Calculated properties

crystal  space group  theory  remark  elastic constant C11 [GPa]  elastic constant C12 [GPa]  elastic constant C13 [GPa]  elastic constant C33 [GPa]  elastic constant C44 [GPa]
PbCdSTe  P3m1  DFT-PBEsol  doubtful: the cell is unstable against strain in DFT  53.93  26.75  19.57  50.64  -16.46